First-principles data

* BeCd₄SSe₄(112̄0) (space group R3m, no. 160), 6.2 Å film: HSE06 ionisation energy 6.3 eV
* ScNi₂AsO₆ (space group R3, no. 146): TASK maximum local spin moment 1.640 Bohr magnetons
* NaPbIrH₆(110) (space group F4̄3m, no. 216), 10.4 Å film: HSE06 ionisation energy 5.4 eV
* TaVSi (space group Pnma, no. 62), Ga_{Si}, 1 in 8: r2SCAN a-axis lattice constant 6.554 angstrom, cell parameter along the b axis 3.374 angstrom, lattice parameter c 7.903 angstrom, average distance from the impurity site to the 9 nearest atoms 2.604 angstrom, volumetric strain based on volume per atom 0.627 %
* Hf₂Nb₄CN₅ (space group P3m1, no. 156), neutral V_{Nb} (site 4 of 4), 48-atom cell: r2SCAN mean density of states in a window of roughly ±0.4 eV centred on EF 0.283 states/eV per atom
* MgTiTa₂O₈ (space group C2, no. 5), neutral V_{Ta} (8-fold site), 48-atom cell: MN15 (remark: doubtful) calculated maximum gap around the Fermi energy 3.468 eV
* Sb₆SeTe₈ (space group C2/m, no. 12), 2D sheet, 2 layers: r²SCAN+rVV10 CBM depth below vacuum 4.3 eV
* Mn₄Fe₂PtNi₃(110) (space group P4mm, no. 99), 4.0 Å film: HISS electron work function 3.8 eV
* MgNbRuAl (space group F4̄3m, no. 216): TASK (remark: doubtful) hole effective mass (harmonic mean over directions) 0.321 m_0
* L12 TiIr3 (space group Pm-3m): PBEsol+DMFT largest long-lived d-shell local moment in the paramagnetic state 0.052 Bohr magnetons, maximum instantaneous local moment of a d shell 1.567 Bohr magnetons
* AlB2-type zirconium diboride (space group P6/mmm, no. 191), Ir_{Zr}, 1 in 8: r2SCAN ΔE_sub 5.2 eV
* AgCu₄In (space group F4̄3m, no. 216), neutral V_{Ag}, 24-atom cell: r2SCAN mean outward NN displacement Δr around the defect -0.021 angstrom, maximum atomic displacement in the host lattice 0.140 angstrom
* BaSrPdAl(112̄0) (space group R3m, no. 160), 8.8 Å film: v2-sregTM mean density of states in a window of roughly ±0.2 eV centred on EF 0.977 states/eV per atom
* V₈Pt (space group I4/mmm, no. 139): PET-OMat-S (machine-learned potential) (remark: without LO-TO splitting) maximum zone-center phonon frequency (no LO-TO splitting) 320 1/cm
* W₃MoO₈ (space group Cm, no. 8), neutral V_{W} (site 3 of 3), 36-atom cell, from the pure elements: r2SCAN formation enthalpy 0.5 eV
* Ru₃PtZn (space group C2/c, no. 15): PET-OMAD-S (machine-learned potential) formation energy per atom 0.0 eV per atom
* PtAu₃ (space group C2/m, no. 12): r2SCAN mean density of states in a window of roughly ±0.4 eV centred on EF 0.273 states/eV per atom
* Ge₃Si (space group Pmma, no. 51), Sb_{Ge} (site 1 of 3), 1 in 24: optPBE-vdW (remark: doubtful: it includes the strain energy of another functional's geometry) ΔE_sub 0.9 eV
* barium manganese fluoride (space group Cmc2₁, no. 36), Fe_{Mn}, 1 in 4: r2SCAN (remark: not the ground state) net magnetic moment of the simulation cell (spin only) 19 Bohr magnetons, maximum local spin moment 4.375 Bohr magnetons
* YFe₂Ga₂C (space group P4/mmm, no. 123), Lu_{Y}, 1 in 4: r2SCAN a-axis lattice constant 3.826 angstrom, lattice parameter c 5.481 angstrom, average distance from the impurity site to the 18 nearest atoms 3.108 angstrom, volumetric strain based on volume per atom -0.628 %
* BaYAgSe3 (space group Cmcm), (110) surface, 4.0 Å film: HSE06 calculated energy gap 2.0 eV
* Mg₂ZnO₃(100) (space group P4/nmm, no. 129), 9.0 Å film: r2SCAN ionisation energy 4.6 eV
* Sr₄Zn (space group Pm3̄m, no. 221), neutral V_{Zn}, 35-atom cell, Sr-rich: LDA (remark: doubtful: it includes the strain energy of another functional's geometry) formation enthalpy 1.0 eV
* cubic boron arsenide (space group F4̄3m, no. 216): evGW0@PBEsol calculated maximum gap around the Fermi energy 1.669 eV, calculated gap between the highest occupied and lowest unoccupied levels 1.669 eV; vs expt.: band gap 1.82 eV (zincblende)